First-principles data

crystal & system & method & displacement of the Ce atom from the lattice site (charge +2) [Å] & displacement of the Ce atom from the lattice site (charge +1) [Å] \\
\hline
alpha-Si3N4 & substitutional Ce impurity at the Si site, at the 6c position, 4 × N at ⟨d⟩ = 1.74 Å & DFT (r2SCAN) & 2.05 & 2.05 \\